Simulation summary

antipolar orthorhombic Pbca ZrO2 with cation fractions of 12.5% lanthanum and 12.5% niobium, σ = 0, single SQS configuration, Zr24La4Nb4O64
functional: r²SCAN+rVV10
remark: not checked against measurements
shortest pseudocubic lattice parameter: 5.096 angstrom
intermediate pseudocubic lattice constant: 5.145 angstrom
maximum pseudocubic lattice parameter: 5.296 angstrom

the gas-phase dissociative ionization e⁻ + SnH2(iPr) → SnH(iPr) + H⁺ + 2 e⁻
functional: CCSD(T)//ωB97X-D3(BJ)
remark: not checked against measurements
0 K thermochemical threshold energy: 15.61 eV

loss of one H atom from adsorbed MoO(C2H5)Cl3 to the Mo(110) surface, leaving MoO(C2H4)Cl3* and H*
functional: optB88-vdW//rev-vdW-DF2
remark: the same calculation in rev-vdW-DF2 missed its lab check; only an estimate, as no saddle converged
forward activation barrier from the adsorbed reactant: 0.19 eV

one Pd atom on free-standing monolayer 1H-MoS2 with two S vacancies, one in each face and as close as they can be, at 6% biaxial tension, at the transition state for passing through
functional: r²SCAN+rVV10
remark: the spin state depends on the k-mesh
Hirshfeld spin moment of Pd: 0.00 Bohr magnetons
total magnetic moment: 0 Bohr magnetons

diamond-cubic Ge (Fd-3m), Li interstitial migration, path: the lowest for long-range travel, charge +1
functional: hybrid DFT (HSE06)
remark: the same calculation in r2SCAN missed its lab check
ΔV_m (> 0 if the migration barrier rises under compression): 3.0 Å^3
strain derivative of the migration barrier for biaxial strain in the (001) plane (tensile positive): -17 meV/%
(∂E_m/∂ε)_min over orientations, uniaxial stress along [110], tension positive: -17 meV/%
(∂E_m/∂ε)_max over orientations, uniaxial stress along [110], tension positive: 0 meV/%

freestanding ZrO2 membrane with (101) faces and 8 cation layers, derived from the centrosymmetric Pbcn polymorph, 2 adsorbed H2O per face per 41 Å² surface unit cell, indices based on a 5.0 × 5.6 × 5.2 Å unit cell
functional: r²SCAN+rVV10
remark: this method missed its lab check; the Pbcn crystal isn't quite a minimum; it may have no barrier to the lower form; rough, as the bare film leaves this phase; only metastable
mean H2O uptake energy per molecule, relative to the adsorbate-free film (negative if downhill): -1.280 eV

amorphous In-Ga-Zn-O (In:Ga:Zn = 1:1:2), O vacancy (charge +1; the missing O was bonded to 1 In, 1 Ga and 2 Zn; nearest metals Zn at 1.7 Å, Zn at 2.0 Å, In at 2.3 Å, Ga at 2.9 Å and Ga at 3.7 Å)
functional: HSE06 on r²SCAN geometries
remark: not checked against measurements; a learned potential made the glass; this form is never the stable one in HSE06
second-moment width √M_2 of the full In, Ga and H ESR hyperfine envelope: 16.2 mT
RMS field spread σ_B of the whole In, Ga and H EPR hyperfine pattern about its center of gravity (largest single-nucleus contribution excluded): 11.7 mT
unpaired-spin participation ratio relative to the cell size (about 160 atoms): 0.051

bare RuAl(110) surface, C atom (bonded to 3 H and C; C-C 1.53 Å; one of 2 alike) of intact adsorbed GaEt3, 1.00 nm⁻² coverage
functional: PBEsol ΔSCF on r²SCAN+rVV10 geometries
remark: not checked against measurements; partly dissociated, with a bond stretched by over 18%; at best metastable, as a reacted form is lower
C 1s XPS chemical shift from C bound to 3 H and one C in gas-phase Ga(C2H5)3, with the work function of the surface before adsorption added: -0.99 eV